Simulation summary

HSE06 hybrid DFT predicts that the Cu-C pair (Cu_i–C_O) in alpha-quartz SiO2 (spin-polarized, total moment 2 μB at charge state +1 and 1 μB at charge state 0) (remark: the spin is unsure; such values missed their lab check) has a reorganization energy in charge state +1, from the optimized geometry of charge state 0 of 1.07 eV and a reorganization energy in charge state 0, from the optimized geometry of charge state +1 of 1.38 eV. HSE06 hybrid DFT predicts that Sr at the Hf position (SrHf) in ZrHfO4 (space group #7) (spin-polarized, total moment 1 μB at charge state +1 and 0 μB at charge state 0) (remark: the same atoms are lower as another defect; from an extrapolated curve; such values missed their lab check) has a reorganization energy in charge state +1, from the optimized geometry of charge state 0 of 1.16 eV and a Huang-Rhys parameter for charge state +1, from the relaxed geometry of charge state 0 of 30. r2SCAN meta-GGA gives the vacancy-Y pair (VO–YAl) in α-Al2O3 (spin-polarized, total moment 1 μB at charge state +1 and 0 μB at charge state 0) (remark: such values missed their lab check) a reorganization energy in charge state +1, from the optimized geometry of charge state 0 of 1.42 eV, a Huang-Rhys parameter for charge state +1, from the relaxed geometry of charge state 0 of 21, an effective vibrational energy ħΩ of the charge +1 state along the +1/0 configuration coordinate of 57 meV, a reorganization energy in charge state 0, from the optimized geometry of charge state +1 of 1.39 eV, a Huang-Rhys parameter for charge state 0, from the relaxed geometry of charge state +1 of 21 and an effective vibrational energy ħΩ of the charge 0 state along the +1/0 configuration coordinate of 58 meV. r2SCAN meta-GGA gives Rh on a lattice site (RhC) in C (space group #227) (spin-polarized, total moment 0 μB at charge state +1 and 1 μB at charge state 0) (remark: such values missed their lab check) a reorganization energy in charge state +1, from the optimized geometry of charge state 0 of 0.30 eV, a Huang-Rhys parameter for charge state +1, from the relaxed geometry of charge state 0 of 8.1, an effective vibrational energy ħΩ of the charge +1 state along the +1/0 configuration coordinate of 37 meV, a reorganization energy in charge state 0, from the optimized geometry of charge state +1 of 0.26 eV, a Huang-Rhys parameter for charge state 0, from the relaxed geometry of charge state +1 of 7.4 and an effective vibrational energy ħΩ of the charge 0 state along the +1/0 configuration coordinate of 35 meV. HISS predicts that the P-P pair (PSi–PC) in 4H-SiC (hk configuration, C(h) and Si(k) sites, total magnetic moment 1 μ_B for q = +1 and 0 μ_B for q = 0) (remark: one charge is never the lowest (negative U); such values missed their lab check) has a reorganization energy in charge state +1, from the optimized geometry of charge state 0 of 0.95 eV, a Huang-Rhys parameter for charge state +1, from the relaxed geometry of charge state 0 of 17, an effective vibrational energy ħΩ of the charge +1 state along the +1/0 configuration coordinate of 52 meV, a reorganization energy in charge state 0, from the optimized geometry of charge state +1 of 0.70 eV, a Huang-Rhys parameter for charge state 0, from the relaxed geometry of charge state +1 of 13 and an effective vibrational energy ħΩ of the charge 0 state along the +1/0 configuration coordinate of 50 meV. DD-r²SCAN predicts that Hg at the Mg position (HgMg) in MgO (spin-polarized, total moment 2 μB at charge state +2 and 1 μB at charge state +1) (remark: such values missed their lab check) has a reorganization energy in charge state +2, from the optimized geometry of charge state +1 of 1.05 eV, a Huang-Rhys parameter for charge state +2, from the relaxed geometry of charge state +1 of 16, an effective vibrational energy ħΩ of the charge +2 state along the +2/+1 configuration coordinate of 57 meV, a reorganization energy in charge state +1, from the optimized geometry of charge state +2 of 1.16 eV, a Huang-Rhys parameter for charge state +1, from the relaxed geometry of charge state +2 of 17 and an effective vibrational energy ħΩ of the charge +1 state along the +2/+1 configuration coordinate of 61 meV. r2SCAN meta-GGA gives the H-O pair (H_i–O_As) in GaAs (total magnetic moment 1 μB for q = +1 and 0 μB for q = 0, metastable configuration at q = 0) (remark: one charge is never the lowest (negative U); it has rearranged away from the named sites; such values missed their lab check) a reorganization energy in charge state 0, from the optimized geometry of charge state +1 of 0.53 eV. HISS predicts that the H interstitial (H_i) in zinc-blende ZnS (space group #216) (spin-polarized, total moment 1 μB at charge state 0 and 0 μB at charge state -1) (remark: one charge is never the lowest (negative U); such values missed their lab check) has a reorganization energy in charge state 0, from the optimized geometry of charge state -1 of 1.09 eV, a Huang-Rhys parameter for charge state 0, from the relaxed geometry of charge state -1 of 61, an effective vibrational energy ħΩ of the charge 0 state along the 0/-1 configuration coordinate of 17 meV, a reorganization energy in charge state -1, from the optimized geometry of charge state 0 of 1.08 eV, a Huang-Rhys parameter for charge state -1, from the relaxed geometry of charge state 0 of 52 and an effective vibrational energy ħΩ of the charge -1 state along the 0/-1 configuration coordinate of 20 meV.